DFT results

According to Boltzmann equation in r2SCAN, BaSrCu4O8 [Cmmm, #65] (temperature: 300) has a κl,avg (300 K, phonon BTE, r2SCAN) of 11.55 W/m·K, a r2SCAN phonon thermal conductivity κph in the direction of poorest heat conduction at 300 K of 3.04 W/m·K, a lattice thermal conductivity anisotropy κ_max/κ_min at 300 K (r2SCAN) of 8.9, a mean relative phonon linewidth at 300 K (r2SCAN) of 1.6 % and a fraction of the phonon thermal conductivity carried by interband tunneling at 300 K (r2SCAN BTE) of 3.86 %.
According to rev-vdW-DF2, NaLa2BiSeS [P-3m1, #164] has a ΔEf of -1.56 eV per atom.